Computed values

Q: What does r²SCAN give for an O atom (neighbours Ga at 1.78 Å (which has 4 O), Ga at 1.88 Å (5 O), Zn at 2.01 Å (4 O); 2.55 Å from the defect) at an O vacancy holding one H (charge -1; as H on metal; the missing O was bonded to 1 Ga and 2 Zn; nearest metals Zn at 1.6 Å, Ga at 1.7 Å, Zn at 2.1 Å, Zn at 2.8 Å and Zn at 3.7 Å) in amorphous InGaZnO4 of low density (5.24 g/cm³) (remark: such values missed their lab check; a learned potential made the glass; it may ionize in a larger cell; metals trap two of the electrons, and in HSE06 such forms are almost never as stable as charge +1; the sign means little, as η is near 1)?
A: The quadrupole coupling C_Q of ¹⁷O is 3.72 MHz and the field-gradient asymmetry η is 0.87.